OFR2 predicts that Y4GaN5 in Immm has a hole mass (harmonic mean over directions) of 0.438 m_e. r²SCAN predicts that Sc3Zn2In in P4/mmm has a resistivity times mean free path, ρλ (along c) of 30.01 10⁻¹⁶ Ω m². PET-OMat-S (machine-learned potential) gives alpha-Co in P63/mmc (under uniaxial strain of -2% in the [1-100] direction) an energy relative to the unstrained cell of 3.407 meV/atom and a uniaxial stress, positive in tension of -5.052 GPa. r²SCAN gives the yttrium silver titanium sulfide YAgTiS4 in Imma a volume of 22 Å³ per atom.